With r2SCAN, we obtain for MgSnCl6 (P312) an elastic constant C13 of 23.08 GPa, an elastic constant C33 of 72.10 GPa, an elastic constant C44 of 21.58 GPa, a Voigt-Reuss-Hill Poisson ratio ν_VRH of 0.261, a polycrystalline P-wave velocity of 4.538 km s⁻¹ and a polycrystalline transverse sound velocity of 2.580 km s⁻¹. Calculations on tetragonal HfTa2Fe3 (P4/mmm) with PBEsol yield an elastic constant C13 of 155.9 GPa, an elastic constant C33 of 324.7 GPa, an elastic constant C44 of 68.67 GPa, a largest single-site spin moment (m_max) of 0.965 μB, a Voigt-Reuss-Hill Poisson ratio ν_VRH of 0.344 and a polycrystalline P-wave velocity of 4.793 km s⁻¹. With r2SCAN, we obtain for Ba2CaSb2 (P-3m1) an elastic constant C13 of 17.48 GPa, an elastic constant C33 of 47.16 GPa, an elastic constant C44 of 15.62 GPa, a Voigt-Reuss-Hill Poisson ratio ν_VRH of 0.362, a polycrystalline P-wave velocity of 3.002 km s⁻¹ and a polycrystalline transverse sound velocity of 1.395 km s⁻¹. With PBEsol, we obtain for tetragonal Rb2CaCl2I2 (I4/mmm) an elastic constant C13 of 5.73 GPa, an elastic constant C33 of 27.54 GPa, an elastic constant C44 of 3.69 GPa, a Voigt-Reuss-Hill Poisson ratio ν_VRH of 0.295, a polycrystalline P-wave velocity of 2.827 km s⁻¹ and a polycrystalline transverse sound velocity of 1.524 km s⁻¹. Calculations on tetragonal Ca3PClBr2 (P4/mmm) with PBEsol yield an elastic constant C13 of 12.30 GPa, an elastic constant C33 of 94.77 GPa, an elastic constant C44 of 18.74 GPa, a Voigt-Reuss-Hill Poisson ratio ν_VRH of 0.235, a polycrystalline P-wave velocity of 5.040 km s⁻¹ and a polycrystalline transverse sound velocity of 2.967 km s⁻¹. With PBEsol, we obtain for tetragonal ZnLuAlTe4 (I-4) an elastic constant C13 of 24.00 GPa, an elastic constant C33 of 26.70 GPa, an elastic constant C44 of 15.01 GPa, a Voigt-Reuss-Hill Poisson ratio ν_VRH of 0.367, a polycrystalline P-wave velocity of 2.530 km s⁻¹ and a polycrystalline transverse sound velocity of 1.161 km s⁻¹. Calculations on tetragonal MnCo2Tl3 (P4/mmm) with PBEsol yield an elastic constant C13 of 79.81 GPa, an elastic constant C33 of 116.1 GPa, an elastic constant C44 of 38.03 GPa, a largest single-site spin moment (m_max) of 3.486 μB, a Voigt-Reuss-Hill Poisson ratio ν_VRH of 0.350 and a polycrystalline P-wave velocity of 3.200 km s⁻¹. With r2SCAN, we obtain for MgCd4S3Se2 (R3m) an elastic constant C13 of 39.44 GPa, an elastic constant C33 of 91.61 GPa, an elastic constant C44 of 14.34 GPa, a Voigt-Reuss-Hill Poisson ratio ν_VRH of 0.364, a polycrystalline P-wave velocity of 4.121 km s⁻¹ and a polycrystalline transverse sound velocity of 1.907 km s⁻¹. Calculations on LaInSeTe (R3m) with BLYP yield an elastic constant C13 of 8.81 GPa, an elastic constant C33 of 22.94 GPa, an elastic constant C44 of 9.28 GPa, a Voigt-Reuss-Hill Poisson ratio ν_VRH of 0.235, a polycrystalline P-wave velocity of 2.614 km s⁻¹ and a polycrystalline transverse sound velocity of 1.538 km s⁻¹. With HSE06, we obtain for tetragonal Fe2PtNiN (P4/mmm) (at 10 GPa) (remark: doubtful: the cells may be in different spin or electronic states, so their differences needn't come from the stated change) an elastic constant C13 of 140.5 GPa, an elastic constant C33 of 431.2 GPa, an elastic constant C44 of 105.9 GPa and a largest single-site spin moment (m_max) of 3.224 μB. Calculations on tetragonal CsAuC2 (P4_2/mmc) with r2SCAN yield an elastic constant C13 of 7.09 GPa, an elastic constant C33 of 15.47 GPa, an elastic constant C44 of 1.21 GPa and a Voigt-Reuss-Hill Poisson ratio ν_VRH of 0.313. With PBEsol, we obtain for tetragonal HfZrIr2Co2Tl2 (P-4m2) an elastic constant C13 of 164.6 GPa, an elastic constant C33 of 224.8 GPa, an elastic constant C44 of 87.33 GPa, a largest single-site spin moment (m_max) of 1.008 μB, a Voigt-Reuss-Hill Poisson ratio ν_VRH of 0.360 and a polycrystalline P-wave velocity of 4.177 km s⁻¹. Calculations on rhombohedral CsNa2As (R-3m) with r2SCAN yield an elastic constant C13 of 0.95 GPa, an elastic constant C33 of 17.05 GPa, an elastic constant C44 of 4.70 GPa, a Voigt-Reuss-Hill Poisson ratio ν_VRH of 0.213, a polycrystalline P-wave velocity of 2.914 km s⁻¹ and a polycrystalline transverse sound velocity of 1.760 km s⁻¹. Calculations on tetragonal Sc2TiIn (P4/mmm) (on the lattice of Sc2ZrIn) with HSE06 yield an elastic constant C13 of 53.45 GPa, an elastic constant C33 of 66.22 GPa, an elastic constant C44 of 71.35 GPa, a Voigt-Reuss-Hill Poisson ratio ν_VRH of 0.259, a polycrystalline P-wave velocity of 4.771 km s⁻¹ and a polycrystalline transverse sound velocity of 2.722 km s⁻¹. With PBEsol, we obtain for tetragonal Ti2TaNbNi2Al10 (I4/mmm) an elastic constant C13 of 75.14 GPa, an elastic constant C33 of 221.2 GPa, an elastic constant C44 of 84.96 GPa, a largest single-site spin moment (m_max) of 0.353 μB, a Voigt-Reuss-Hill Poisson ratio ν_VRH of 0.259 and a polycrystalline P-wave velocity of 6.653 km s⁻¹. With r2SCAN, we obtain for tetragonal YZrN2 (P4/mmm) an elastic constant C13 of 97.80 GPa, an elastic constant C33 of 449.3 GPa, an elastic constant C44 of 147.4 GPa, a Voigt-Reuss-Hill Poisson ratio ν_VRH of 0.210, a polycrystalline P-wave velocity of 8.004 km s⁻¹ and a polycrystalline transverse sound velocity of 4.850 km s⁻¹. With optPBE-vdW, we obtain for RhCu (I41/amd) an elastic constant C13 of 154.6 GPa, an elastic constant C33 of 260.2 GPa, an elastic constant C44 of 95.20 GPa, a Voigt-Reuss-Hill Poisson ratio ν_VRH of 0.341, a polycrystalline P-wave velocity of 5.120 km s⁻¹ and a polycrystalline transverse sound velocity of 2.517 km s⁻¹. Calculations on Re2Sn2S7Se (P3m1) with r²SCAN+rVV10 yield an elastic constant C13 of 9.60 GPa, an elastic constant C33 of 31.97 GPa, an elastic constant C44 of 11.16 GPa, a largest single-site spin moment (m_max) of 2.044 μB and a Voigt-Reuss-Hill Poisson ratio ν_VRH of 0.205. With PBEsol, we obtain for VPtAl (P63/mmc) (on the lattice of MnPtAl) an elastic constant C13 of 124.9 GPa, an elastic constant C33 of 274.4 GPa, an elastic constant C44 of 24.50 GPa, a largest single-site spin moment (m_max) of 0.181 μB and a Voigt-Reuss-Hill Poisson ratio ν_VRH of 0.379. Calculations on ScV2 (P6/mmm) with PBEsol yield an elastic constant C13 of 82.46 GPa, an elastic constant C33 of 187.3 GPa, an elastic constant C44 of 34.53 GPa, a Voigt-Reuss-Hill Poisson ratio ν_VRH of 0.345, a polycrystalline P-wave velocity of 5.990 km s⁻¹ and a polycrystalline transverse sound velocity of 2.913 km s⁻¹. Calculations on tetragonal CsAgCdTe2 (I-4m2) with PBEsol yield an elastic constant C13 of 14.90 GPa, an elastic constant C33 of 32.00 GPa, an elastic constant C44 of 0.94 GPa, a median photon energy hν for optical transitions of 4.130 eV and a Voigt-Reuss-Hill Poisson ratio ν_VRH of 0.399. Calculations on KZrS2 (R-3m) with LDA yield an elastic constant C13 of 42.43 GPa, an elastic constant C33 of 117.0 GPa, an elastic constant C44 of 48.83 GPa, a Voigt-Reuss-Hill Poisson ratio ν_VRH of 0.243, a polycrystalline P-wave velocity of 5.705 km s⁻¹ and a polycrystalline transverse sound velocity of 3.322 km s⁻¹. With r2SCAN, we obtain for rhombohedral MgCdSTe (R3m) an elastic constant C13 of 31.60 GPa, an elastic constant C33 of 81.22 GPa, an elastic constant C44 of 13.15 GPa, a Voigt-Reuss-Hill Poisson ratio ν_VRH of 0.348, a polycrystalline P-wave velocity of 4.004 km s⁻¹ and a polycrystalline transverse sound velocity of 1.935 km s⁻¹. With PBEsol, we obtain for hexagonal BaAu2 (P6/mmm) an elastic constant C13 of 34.66 GPa, an elastic constant C33 of 50.27 GPa, an elastic constant C44 of 21.47 GPa, a Voigt-Reuss-Hill Poisson ratio ν_VRH of 0.348, a polycrystalline P-wave velocity of 2.678 km s⁻¹ and a polycrystalline transverse sound velocity of 1.291 km s⁻¹.